Computed values

| compound | symmetry | functional | remark | result | measured |
|---|---|---|---|---|---|
| tetragonal Mn2Sb | P4/nmm | r2SCAN | not the ground state | lattice constant a 4.038 Å; lattice constant c 6.792 Å | a = 4.088 Å (tetragonal) |
| triclinic Ge₂O₈SiSn | P-1, triclinic | LDA | doubtful: it includes the strain energy of another functional's geometry | energy of mixing from SnSi3O8 and SnGe3O8 in the C2/m structure 10.34 meV/atom | - |